DFT results

non-crystalline Ni$_{0.4}$Pd$_{0.4}$P$_{0.2}$; DFT-r2SCAN (remark: a learned potential made the glass; this method failed its lab check); total thermal conductivity (100 K): 2.48 W/(m K); total thermal conductivity (150 K): 3.54 W/(m K); total thermal conductivity (200 K): 4.55 W/(m K); total thermal conductivity (250 K): 5.55 W/(m K); total thermal conductivity (400 K): 8.54 W/(m K); total thermal conductivity (500 K): 10.5 W/(m K)
non-crystalline Ti$_{0.7}$B$_{0.3}$; DFT-r2SCAN (remark: a learned potential made the glass; this method failed its lab check); total thermal conductivity (600 K): 7.89 W/(m K)
amorphous W67B33; DFT-r2SCAN (remark: a learned potential made the glass; this method failed its lab check); total thermal conductivity (600 K): 9.50 W/(m K)
non-crystalline Al$_{13}$Cu$_{31}$Ni$_{9}$Zr$_{47}$; DFT-r2SCAN (remark: a learned potential made the glass; this method failed its lab check); total thermal conductivity (600 K): 9.05 W/(m K)
non-crystalline Ni$_{22}$Ti$_{24}$Zr$_{54}$; DFT-r2SCAN (remark: a learned potential made the glass; this method failed its lab check); total thermal conductivity (100 K): 1.97 W/(m K); total thermal conductivity (150 K): 2.78 W/(m K); total thermal conductivity (200 K): 3.55 W/(m K); total thermal conductivity (250 K): 4.31 W/(m K); total thermal conductivity (400 K): 6.64 W/(m K); total thermal conductivity (500 K): 8.22 W/(m K)
amorphous Ta63Zr37; DFT-r2SCAN (remark: a learned potential made the glass; some cells are partly ordered; this method failed its lab check); total thermal conductivity (100 K): 2.17 W/(m K); total thermal conductivity (150 K): 3.09 W/(m K); total thermal conductivity (200 K): 3.99 W/(m K); total thermal conductivity (250 K): 4.88 W/(m K); total thermal conductivity (400 K): 7.57 W/(m K); total thermal conductivity (500 K): 9.38 W/(m K)
non-crystalline Ti$_{33}$Zr$_{67}$; DFT-r2SCAN (remark: a learned potential made the glass; some cells are partly ordered; this method failed its lab check); total thermal conductivity (100 K): 2.11 W/(m K); total thermal conductivity (150 K): 2.98 W/(m K); total thermal conductivity (200 K): 3.82 W/(m K); total thermal conductivity (250 K): 4.64 W/(m K); total thermal conductivity (400 K): 7.13 W/(m K); total thermal conductivity (500 K): 8.83 W/(m K)
amorphous Ni50B33Mo17; DFT-r2SCAN (remark: a learned potential made the glass; this method failed its lab check); total thermal conductivity (100 K): 2.08 W/(m K); total thermal conductivity (150 K): 2.98 W/(m K); total thermal conductivity (200 K): 3.81 W/(m K); total thermal conductivity (250 K): 4.60 W/(m K); total thermal conductivity (400 K): 6.92 W/(m K); total thermal conductivity (500 K): 8.47 W/(m K)